## C₃₂H₃₆Al₂Cl₂CrN₂S₂ (P1̄, triclinic)
r²SCAN+rVV10 results
E_above_hull: 220 meV atom⁻¹
atomization energy per atom: 4.79 eV atom⁻¹
mass per unit volume: 1.45 g/cc

## Pd₈BiP₂ (C2/m, monoclinic)
r2SCAN results
real part of the dielectric function at 633 nm: -2.5
imaginary dielectric function ε_2(633 nm): 16